Calculated properties

Mg2Ge3O8 (P4332) was studied in DD-RSH-CAM with spin-orbit coupling, where its calculated smallest vertical gap relative to the band gap E$_g$, both from DD-RSH-CAM equals 0.06 eV.